Simulation summary

We ran GGA-PBEsol on monoclinic Rb2TiBr4I2 (010) (C2/m) (3.7 Å thick film) and found that its ionization potential is 6.1 eV.